First-principles data

r2SCAN gives a-B25.8Li10.8Si6.5O57 (remark: a learned potential made the glass) a DC dielectric constant of 4.85.
r2SCAN gives amorphous hafnium silicon tantalum oxide (Hf₀.₃₅Si₀.₃₄Ta₀.₃₁O₂.₁₅₅) (remark: a learned potential made the glass) a DC dielectric constant of 10.5.